DFT results

Formula; Case; Method; Shortest Ni-Si distance (adsorbate Ni, surface Si) [Å]; Shortest N-Si distance (adsorbate N, surface Si) [Å]; Longest nickel-nitrogen bond length in the adsorbate [Å]; Longest carbon-nitrogen bond length in the adsorbate [Å]; d_max(C-C) within the adsorbate [Å]
Ni(Me-amd)2 adsorbed on Ni/Si-terminated NiSi(111) precovered with 1.3 Me-amd per nm²; 1.54 nm² cell, Me-amd: N,N'-dimethylacetamidinate; rev-vdW-DF2; 2.19; 1.82; 1.99; 1.47; 1.52